Simulation summary

Compound	Symmetry	System	Theory	Remark	Enthalpy of formation [eV/atom]
Sb2SeTe2	C2/m, monoclinic	ultrathin sheet, 1 layer	SevenNet-l3i5+D3(BJ) (machine-learned potential)	-	-0.11
CdHg4S2Se4Zn	Cm, monoclinic	-	DFT (LDA)	doubtful: it includes the strain energy of another functional's geometry	-0.37
Cd4Hg2MgTe8Zn	P1, triclinic	-	AM05	doubtful: it includes the strain energy of another functional's geometry	-0.35
NpAsS	P4/nmm	-	PET-OMat-S (machine-learned potential)	-	-1.12
CoOs3V4	Im-3m, cubic	-	DFT-r2SCAN	doubtful	-0.32
CHf2N4Ti3	I4mm, tetragonal	-	PET-OMat-S (machine-learned potential)	-	-1.62
Cl4NaOOs	C2/m, monoclinic	ultrathin sheet, 1 layer	rev-vdW-DF2	-	-1.04
Hf2TaMoSi2	Pmn21	-	DFT-HSE06	doubtful: it includes the strain energy of another functional's geometry	-0.83
Ag3IrY4	P4/mmm, tetragonal	-	vdW-DF-C09	doubtful: it includes the strain energy of another functional's geometry	-0.47
LaRuCoB2	I-4m2	-	r2SCAN+rVV10	-	-0.48
Sr2AgSbO6	I4/m	-	DFT-HSE06	-	-1.68
B4CoNi3	Cm, monoclinic	-	DFT (LDA)	doubtful: it includes the strain energy of another functional's geometry	-0.39
Cu3Ni4Zn	I4/mmm, tetragonal	-	DFT-r2SCAN	-	0.01
Sc5Si2Te2	Cmce, orthorhombic	-	DFT-r2SCAN	-	-1.08
K3Rb5Pd4S4Se4	P1	-	mBEEF	doubtful: it includes the strain energy of another functional's geometry	-1.04
AsGa2InN2	P3m1, trigonal	-	optB88-vdW	doubtful: it includes the strain energy of another functional's geometry	-0.21
RuIr5Ga4	P4/mmm	-	r2SCAN+SOC	doubtful: it includes the strain energy of another functional's geometry	-0.27
CuMn2Ni2Pd	I4/mmm, tetragonal	-	DFT-r2SCAN	-	-0.23
AgAlCu3Ti	Amm2, orthorhombic	-	PET-MAD-S 1.6 (machine-learned potential)	-	-0.10
SrScSn	P4/nmm	-	MS1	doubtful: it includes the strain energy of another functional's geometry	-0.60
Cl6HgPdTl2	C2/m, monoclinic	-	DFT-r2SCAN	-	-0.92
NiPtTa4	P4/mcc, tetragonal	-	DFT-r2SCAN	-	-0.34
In4Al4N2As3P3	Cm	-	DFT-PBEsol	-	-0.28
hexagonal perovskite Ba3NaO9Ru2	-	-	DFT-HSE06	not the ground state; doubtful: it includes the strain energy of another functional's geometry	-1.88